Simulation summary

| Compound | Symmetry | Theory | Plasma frequency ωp [eV] | rms electron group velocity at EF [×10⁵ m/s] | Bulk resistivity × electron mean free path [×10⁻¹⁶ Ω m²] | ωp,min [eV] | max. plasma freq. [eV] | ρλ along the most favorable axis [×10⁻¹⁶ Ω m²] |
|---|---|---|---|---|---|---|---|---|
| Fe2NiPt3 | #65 | r²SCAN | 5.69 | 4.74 | 11.0 | 5.54 | 5.89 | 9.09 |
| TaVNi | #74 | r²SCAN | 3.25 | 2.29 | 11.7 | 2.76 | 3.53 | 9.71 |
| Y4GaC2S | P-6m2 | r²SCAN | 2.49 | 2.68 | 38.9 | 0.36 | 3.04 | 27.4 |
| SrAgGa6 | #123 | r²SCAN | 5.23 | 8.76 | 16.8 | 3.58 | 5.89 | 13.5 |